DFT results

compound	space group	case	experiment	theory	result
beta-AuSe	-	under uniaxial strain of +1.5% in the [001] direction, other dimensions fixed	-	rVV10	lowest q = 0 optical phonon frequency ν_opt (minus sign if imaginary) 51.98 cm^-1
ordered In0.2Ga0.8Sb	I-4	-	In0.2Ga0.8Sb (alloy, F-43m): thermal conductivity = 0.068 W/(cm K) (polycrystal, 300 K)	PBEsol	lowest q = 0 optical phonon frequency ν_opt (minus sign if imaginary) 59.10 cm^-1; mean phonon thermal conductivity κph at a temperature of 300 K 14.28 W/m·K; κph(300 K) perpendicular to the c axis 14.26 W/m·K; κL along the c axis at room temperature 14.33 W/m·K; average κL at room temperature (isotopically pure) 14.42 W/m·K
Cu2ZnPbSe4	I-4	at 2 GPa	-	PET-OMat-S (machine-learned potential)	lowest q = 0 optical phonon frequency ν_opt (minus sign if imaginary) 55.56 cm^-1
KNaRbIrH6	F-43m	-	-	LDA	lowest q = 0 optical phonon frequency ν_opt (minus sign if imaginary) -310.8 cm^-1; mean high-frequency relative permittivity 3.732; n∞ (orientational average) 1.932; ne − no 0.000
Rh2In2Sn	P-3m1	-3% biaxial strain in the (0001) plane	-	HSE06	lowest q = 0 optical phonon frequency ν_opt (minus sign if imaginary) 128.0 cm^-1
SO2	C2/c	-	-	optPBE-vdW	lowest q = 0 optical phonon frequency ν_opt (minus sign if imaginary) -301.4 cm^-1
SrPb2Bi	P4/mmm	-0.8% biaxial strain in the (110) plane	-	r2SCAN	lowest q = 0 optical phonon frequency ν_opt (minus sign if imaginary) 10.42 cm^-1
ZrSi2C3	Imm2	-	-	PET-OMat-S (machine-learned potential)	lowest q = 0 optical phonon frequency ν_opt (minus sign if imaginary) 182.0 cm^-1
BaP2O6	P-31m	-	BaP2O6 (amorphous): refractive index = 1.5899 (at 546.1 nm)	r2SCAN	lowest q = 0 optical phonon frequency ν_opt (minus sign if imaginary) 101.8 cm^-1; mean high-frequency relative permittivity 3.087; n∞ (orientational average) 1.757; ne − no 0.002
CaYRh2	P4/mmm	-	-	PET-OMat-S (machine-learned potential)	lowest q = 0 optical phonon frequency ν_opt (minus sign if imaginary) 107.1 cm^-1
RhPdZnAl	P4mm	ε_[110] = +3%, uniaxial	-	r2SCAN	lowest q = 0 optical phonon frequency ν_opt (minus sign if imaginary) 110.9 cm^-1
BeCd5Se2Te4	P3m1	-	-	r2SCAN	lowest q = 0 optical phonon frequency ν_opt (minus sign if imaginary) 19.96 cm^-1; mean phonon thermal conductivity κph at a temperature of 300 K 3.194 W/m·K; κph(300 K) perpendicular to the c axis 3.429 W/m·K; average κL at room temperature (isotopically pure) 3.240 W/m·K